Formula  Symmetry  Functional  Bulk modulus [GPa]
Ba2PdO2F2  I4/mmm, No. 139  r²SCAN  90
sulvanite (Cu3VS4)  -  r²SCAN  47